| Formula | Symmetry | Case | Method | Calculated band gap E_g [eV] | measured |
|---|---|---|---|---|---|
| YCuSnS3 | Ama2 | - | optB88-vdW | 1.36 | - |
| titanium nitride (Ti4N) | Cmmm, #65 | - | HSE12s | 0.00 | - |
| tin telluride (SnTe) | P3m1, #156 | - | LAK | 0.00 | SnTe (NaCl type, Fm-3m): band gap 0.18 eV (at L) |
| intermetallic Mg3AuCu2 | P-3m1, #164 | - | DFT-HSE06 | 0.00 | - |
| strontium calcium silver phosphide (SrCaAgP) | F-43m, #216 | - | DFT-HSE06 | 0.25 | - |
| lead lanthanum titanium oxide (PbLa2TiO6) | R-3, #148 | - | DFT-PBEsol | 2.04 | - |
| H2HgNCl | Pmma, #51 | +1% uniaxial strain along [010] | SCAN+rVV10 | 2.76 | - |
| CsCdP | P-6m2 | - | r²SCAN+D3(BJ) | 0.60 | - |
| strontium tin iodide (Sr2SnI6) | C2/m, #12 | - | r²SCAN50 | 5.13 | - |
| intermetallic VAu5 | P2/m, #10 | +1.5% biaxial strain in the (001) plane | HSEsol | 0.00 | - |
| AsNO | Cc | on the lattice of PNO | DSH | 5.74 | - |
| intermetallic Ti5Ru | Cmmm, #65 | +3% uniaxial strain along [100] | r²SCAN+SOC | 0.00 | - |
| NaMgAsO4 | I-4 | - | r²SCAN+rVV10 | 4.52 | - |
| cesium potassium bismuth fluoride (CsK2BiF6) | R3, #146 | at 3 GPa | GW (G0W0 from r²SCAN) | 7.72 | - |
| Zn4OTeS2 | P-42m, #111 | - | DFT-HSE06 | 0.97 | - |
| intermetallic NbPt2 | Immm, #71 | +1.6% biaxial strain in the (001) plane, other dimensions held | DFT-HSE06 | 0.00 | - |
| intermetallic Ta3Fe | P4/mmm, #123 | - | DFT-r2SCAN | 0.00 | - |
| TiMoCo6 | P4/mmm | - | DFT-r2SCAN | 0.00 | - |
| BiHBr2 | P63/mmc, #194 | on the lattice of YHBr2 | HSE06+D3 | 1.31 | - |
| hafnium niobium vanadium nitride (HfNbVN3) | Cm, #8 | - | DFT-PBEsol | 0.00 | - |
| ordered Si0.5Ge0.5 | P-4m2, #115 | - | DFT-HSE06 | 0.98 | Si0.5Ge0.5 (alloy, amorphous): optical gap 1.45 eV (film, hydrogenated a-Si,Ge:H, about 50 at.% Ge, glow discharge, Tauc plot) |
| strontium cobalt fluoride (SrCoF6) | R-3m, #166 | +1.5% uniaxial strain along [1-100] | DFT-r2SCAN | 0.72 | - |
| CsKS | R-3m | - | HISS | 3.40 | - |
| intermetallic Ti3Co | P63/mmc, #194 | - | TM | 0.00 | Ti3Co (phase not stated): band gap 0 eV (a metal, no gap) |